Calculated properties

According to r2SCAN meta-GGA, ZnAl2SiO6 (C2/c) has an incompressibility of 56 GPa. According to r2SCAN meta-GGA, Pt$_2$PdRh (No. 123) has an incompressibility of 232 GPa. At the r2SCAN meta-GGA level, AgCeGe (No. 186) shows an incompressibility of 74 GPa. According to r2SCAN meta-GGA, Al$_3$GaIr$_2$Ca$_2$ (No. 8) has an incompressibility of 63 GPa.